Simulation summary

1. chlorine-terminated Si(001)-2×1 surface, in-plane strain +1.5% (positive = tensile), reaction H2(g) + Cl* → H* + HCl(g) (exchange with a surface group; the two bonds swap partners) at a surface Si atom, 2.44 nm² supercell: transition-state theory on RPBE//r²SCAN+rVV10 (remark: not checked against measurements) log10(rate/s⁻¹) per free site from the gas at 1 Torr, 400 °C -13.1, log10(rate/s⁻¹) per free site from the gas at 1 Torr, 600 °C -9.1, log10(rate/s⁻¹) per free site from the gas at 1 Torr, 800 °C -6.6, log10(rate/s⁻¹) per free site from the gas at 1 Torr, 1000 °C -4.8
2. α-cristobalite SiO2(101) with 4.9 single silanols per nm², reaction O-MoCl4* + N2H4 → O-MoCl3(NHNH2)* + HCl (co-reactant's ligand exchange; following O-H* + MoCl5 → O-MoCl4* + HCl; the grafted Mo is bonded to one O of the surface), 1.63 nm² cell: transition-state theory on rev-vdW-DF2//r²SCAN+rVV10 (remark: r2SCAN+rVV10 missed its lab check on barriers; a lower path may exist) log10(rate/s⁻¹) per free site from the gas at 1 Torr, 400 °C 2.3, log10 k_ads→TS (k in s⁻¹) at 100 °C -3.9, log10 k_ads→TS (k in s⁻¹) at 200 °C -0.5, log10 k_ads→TS (k in s⁻¹) at 300 °C 1.7, log10 k_ads→TS (k in s⁻¹) at 400 °C 3.3
3. H-terminated Si(001)-(2×1), reaction SiH4(g) + H* → SiH3* + H2(g) (exchange with a surface group; the two bonds swap partners) at a surface Ge atom next to Ge, 2.36 nm² supercell: transition-state theory on ωB97M-V//r²SCAN+rVV10 (remark: not checked against measurements) log10(rate/s⁻¹) per free site from the gas at 1 Torr, 400 °C -15.0, log10(rate/s⁻¹) per free site from the gas at 1 Torr, 600 °C -10.7, log10(rate/s⁻¹) per free site from the gas at 1 Torr, 800 °C -7.9, log10(rate/s⁻¹) per free site from the gas at 1 Torr, 1000 °C -6.0, log10 k_ads→TS (k in s⁻¹) at 400 °C -7.9